Calculated properties

Crystal  Space group  Case  Method  Cleavage energy [J/m2]
SiSSe  P3m1  two-dimensional structure, 2 layers  PET-MAD-S 1.6+D3(BJ) (machine-learned potential)  0.38